DFT results

| Compound | Space group | System | Functional | Remark | Result | measured |
|---|---|---|---|---|---|---|
| Pb-doped anatase TiO2 with 1 Pb substituting for Ti and 1 oxygen vacancy per 8 formula units | - | lowest-energy arrangement identified, unstressed, Cm, a ≤ b in the ideal anatase setting | DFT (PBEsol) | not checked against measurements; the anatase cell is partly reconstructed | lattice constant a 3.627 Å; lattice constant b 3.855 Å; lattice constant c 10.563 Å; volume per formula unit 36.58 Å³; largest deviation of a cell angle from 90° 7.9 degrees | - |
| h-BN-like Al0.75Sc0.25N with 12.5% In substitution on the cation sublattice, layers constrained to be planar | - | zero stress, one Al30Sc12In6N48 special quasirandom structure (SQS) | DFT (PBEsol) | not checked against measurements | lattice constant a 3.453 Å; lattice constant c 4.347 Å | - |
| magnesium- and hafnium-codoped wurtzite GaN, with 8.33% and 8.33% of cation sites occupied, respectively | - | (0001) film, equibiaxial strain -2%, one SQS realization, cell contents Ga40Mg4Hf4N48 | DFT (PBEsol) | not checked against measurements | lattice constant a 3.169 Å; lattice constant c 5.269 Å | - |
| rutile TiO2 supercell (8 formula units) containing 1 interstitial H plus 1 Al substituting for Ti | - | lowest-energy configuration found, (110) film epitaxially strained to SnO2, space group P1, axes of the ideal rutile cell with a ≤ b | r2SCAN+rVV10 | not checked against measurements | lattice constant a 4.548 Å; lattice constant b 4.608 Å; lattice constant c 3.201 Å; volume per formula unit 33.48 Å³; largest deviation of a cell angle from 90° 3.5 degrees | - |
| ZB AlN containing 8.33% scandium (cation basis) | - | zero stress, one Al44Sc4N48 special quasirandom structure (SQS) | DFT (PBEsol) | - | lattice constant a 4.416 Å | - |
| wurtzite Zn0.67Mg0.33O with Al on 8.33% of the cation sites and compensating vacancies on 4.17% of the cation sites | - | stress-free, one quasi-random Zn26Mg16Al4O48 cell | r2SCAN+rVV10 | not checked against measurements | lattice constant a 3.230 Å; lattice constant c 5.079 Å | - |
| LuOs2 | P63/mmc | - | DFT (r2SCAN) | - | lattice constant a 5.243 Å; lattice constant c 8.712 Å | a = 5.262, c = 8.666 Å (MgZn2 type (C14)) |
| wurtzite-structure AlN with 16.7% of its cation sites occupied by B | - | (0001) film, equibiaxial strain +1%, one SQS realization, cell contents Al40B8N48 | DFT (r2SCAN) | not checked against measurements | lattice constant a 3.052 Å; lattice constant c 4.820 Å | - |